First-principles data

compound  system  theory  remark  result
interstitial F at the coincidence interface of Al3Sc(111) with Ta-terminated WC-type TaN(0001)  one solute atom per 0.87 nm², matched at 1:4 surface cells, rotated by 0°, TaN strained by -1.6% and -1.6%  PBEsol  not checked against measurements; an idealized interface, with no sites tried inside the TaN  most negative segregation energy from an interstitial site in bulk Al3Sc (negative if segregation is favoured) -0.24 eV
interstitial N at the metastable form of the coincidence interface of Al3Sc(111) with N-terminated wurtzite AlN(000-1)  one solute atom per 1.16 nm², with AlN strained 3.2% and 3.2% to fit a 4:13 surface-cell match at 13.9° rotation  r2SCAN  not checked against measurements; an idealized interface, with no sites tried inside the AlN; the clean interface may be only metastable  most negative segregation energy from an interstitial site in bulk Al3Sc (negative if segregation is favoured) -2.01 eV
interstitial N at the coincidence interface of Al3Sc(111) with N-terminated TiN(111)  one solute atom per 0.87 nm², with TiN strained -3.4% and -3.4% to fit a 1:4 surface-cell match at 0° rotation  RPBE  not checked against measurements; an idealized interface, with no sites tried inside the TiN  most negative segregation energy from an interstitial site in bulk Al3Sc (negative if segregation is favoured) -0.18 eV
interstitial C at the Σ11 (113)[1-10] symmetric tilt grain boundary in L12 Al3Sc  1.11 nm² per solute atom  r2SCAN  not checked against measurements  most negative segregation energy from an interstitial site in bulk Al3Sc (negative if segregation is favoured) -0.43 eV
interstitial B at the coincidence interface of Al3Sc(111) with two sheets of graphene  one solute atom per 0.87 nm², matched at 3:16 surface cells, rotated by 30°, graphene strained by 1.8% and 1.8%  rev-vdW-DF2  not checked against measurements; an idealized interface, with no sites tried inside the graphene  most negative segregation energy from an interstitial site in bulk Al3Sc (negative if segregation is favoured) -0.71 eV
interstitial nitrogen at the commensurate Ti(0001)/Al3Sc(111) interface  lowest-energy interstitial site, 1 solute atom per 0.87 nm², 1:4 surface-cell match, 0° rotation, Ti strains of -1.6% and -1.6%  r2SCAN  not checked against measurements; an idealized interface, with no sites tried inside the Ti  segregation energy, E_seg, with the solute at an interstitial site in bulk Al3Sc as reference (negative for attraction) -1.70 eV
interstitial F at the coincidence interface of Al3Sc(111) with Ru(0001)  one solute atom per 0.87 nm², matched at 3:13 surface cells, rotated by 16.1°, Ru strained by 2.7% and 2.7%  PBEsol  not checked against measurements; an idealized interface, with no sites tried inside the Ru  most negative segregation energy from an interstitial site in bulk Al3Sc (negative if segregation is favoured) -0.83 eV
interstitial C at the coincidence interface of Al3Sc(111) with Si-terminated 3C-SiC(111)  lowest-energy interstitial site, 1 solute per 1.16 nm², 4:13 surface-cell coincidence, twist 13.9°, SiC strain 4.1% and 4.1%  r2SCAN  not checked against measurements; an idealized interface, with no sites tried inside the SiC  segregation energy, E_seg, with the solute at an interstitial site in bulk Al3Sc as reference (negative for attraction) -0.76 eV
interstitial B segregated to the Al3Sc(111)/α-quartz SiO2(0001) interface with O termination of the SiO2  one solute atom per 0.87 nm², with SiO2 strained 1.7% and 1.7% to fit a 3:4 surface-cell match at 30° rotation  RPBE  not checked against measurements; an idealized interface, with no sites tried inside the SiO2; the partner has distorted; a lower structure may exist  most negative segregation energy from an interstitial site in bulk Al3Sc (negative if segregation is favoured) -1.55 eV